- a-InGaZnO₄ model prepared by cooling at 270 K/ps, O atom (bonded to 2 Ga and 1 Zn; 3.58 Å from the defect) at an O vacancy (charge +2; the missing O was bonded to 3 In and 1 Ga; nearest metals In at 2.0 Å, In at 2.2 Å, Ga at 2.8 Å, In at 2.8 Å and In at 3.5 Å): DFT-r2SCAN (remark: such values missed their lab check; a learned potential made the glass; the structure isn't a minimum in HSE06; includes a lasting rearrangement of the glass) ¹⁷O quadrupole coupling C_Q (eQV_zz/h) 4.40 MHz, EFG asymmetry parameter η 0.63
- amorphous In-Ga oxide (In:Ga = 1:1), O atom (bonded to 2 In and 1 Ga at 1.88 to 2.09 Å), defect-free, quenched sample 1: HSE06 on r²SCAN geometries (remark: such values missed their lab check; a learned potential made the glass; the sign means little, as η is near 1) ¹⁷O quadrupole coupling C_Q (eQV_zz/h) 5.27 MHz